Calculated properties

When K₄GeO₃N₂H₄ in P2₁/c is calculated with r2SCAN, the volume is 14.6 Å³ per atom. When the (010) facet of InPd₄Ni₂ in Cmmm is calculated with PBEsol, the surface energy is 1.54 J/m².